First-principles data

With LDA, we obtain for LuFeNiB2C (I-4m2) a magnetic moment of 0.07 Bohr magnetons per atom.
With r2SCAN, we obtain for a neutral W vacancy (site 2 of 3) in WSiC2 (P3m1) (48-atom cell) a density of states within about 0.4 eV of the Fermi energy of 0.330 states/eV per atom.
With LDA, we obtain for Pd4Ni2Ge3 (Amm2) a ΔHf of -0.50 eV per atom.
Calculations on a neutral Al vacancy in AlBSb2 (R3m) (28-atom cell, from the pure elements) with PBE (remark: doubtful: it includes the strain energy of another functional's geometry) yield an E_f of 0.48 eV.
Calculations on natisite-type Li2TiGeO5 with r2SCAN yield a calculated band gap Eg of 4.10 eV.
With SCAN, we obtain for the (010) Ga3P2As surface (Imm2) (17.8 Å thick layer) an electron affinity χ of 4.16 eV.
With PBEsol, we obtain for LiBi (P4/mmm) a mean atomic volume of 23.6 Å^3/atom.
Calculations on the (100) tetragonal rutile vanadium(IV) oxide surface (6.9 Å thick layer) with PBEsol (remark: doubtful) yield a WF of 5.59 eV. As measured, VO2 (P21/c) has a work function of 4.81 eV.
With WC, we obtain for the (100) Pt2GeSi surface (Pmn2_1) (5.4 Å thick layer) a density of states within about 0.2 eV of the Fermi energy of 0.423 states/eV per atom.
With PBE, we obtain for the (001) α-cristobalite silicon dioxide surface (P4_12_12) (7.1 Å thick layer) an ionization energy of 8.10 eV. In experiments on SiO2 (amorphous), the ionisation energy is 9.4 eV.
With PBE, we obtain for TiVO4 (I-4m2) a density of states within about 0.2 eV of the Fermi energy of 0.547 states/eV per atom, a spin polarization near the Fermi level of 95.22 % and a maximum site-projected spin moment of 0.786 μ_B.
With vdW-DF-C09, we obtain for the (100) facet of CrTaO4 (chromium(III) tantalate) (Cmmm) (6.5 Å thick layer) a density of states within about 0.2 eV of the Fermi energy of 0.455 states/eV per atom, a spin polarization near the Fermi level of 54.61 % and a maximum site-projected spin moment of 2.430 μ_B.
With PBE, we obtain for the (100) Ga2S2Se surface (Imm2) (3.7 Å thick layer) a surface energy of 0.27 J/m^2.
Calculations on ScVAs2Br2 (Pm) with MACE-MPA-0+D3(BJ) (machine-learned potential) yield a mean atomic volume of 23.5 Å^3/atom.
With r²SCAN+rVV10, we obtain for a sheet of InGa3Se4 (Cm) (1L nanosheet) (remark: doubtful) an ionization energy of 6.06 eV.
Calculations on CoNi3Si8 (Pmmm) with TPSS yield a density of states within about 0.4 eV of the Fermi energy of 0.187 states/eV per atom.
Calculations on the (0001) ilmenite zinc tin trioxide surface (9.4 Å thick layer) with rigid-ion Morse (force field) yield a surface energy of 0.88 J/m^2.
Calculations on In2SiGeO7 (Imma) with PBE+D3(BJ) (remark: doubtful: it includes the strain energy of another functional's geometry) yield an enthalpy of mixing ΔH_mix from the Fd-3m end members In2Ge2O7 and In2Si2O7 of -2.354 meV/atom.
Calculations on V_Sn⁰ (3-fold site) in Sn4As3 (R-3m) (supercell of 28 atoms) with PBE yield a density of states within about 0.4 eV of the Fermi energy of 0.394 states/eV per atom.
Calculations on a sheet of In2SeS (P-3m1) (1L nanosheet) with r²SCAN+D4 (remark: doubtful) yield an ionization energy of 6.51 eV.
With optB88-vdW, we obtain for the (110) facet of SnS2 (tin(IV) sulfide) (Pa-3) (4.5 Å thick layer) an ionization energy of 6.15 eV. Experimentally, SnS2 (P-3m1) has an ionisation energy of 6.44 eV (single crystal, 300 K, slight surface contamination, possible band bending, XPS).
With PBE, we obtain for NiCuAl (P3m1) (remark: doubtful: it includes the strain energy of another functional's geometry) a ΔHf of -0.22 eV per atom.
With PBEsol, we obtain for WRuAl (P-62m) a density of states within about 0.4 eV of the Fermi energy of 0.729 states/eV per atom.
With HSE06, we obtain for the (100) GeSi2 surface (C2/m) (H-terminated 5.8 Å slab) a calculated minimum direct band gap of 2.253 eV.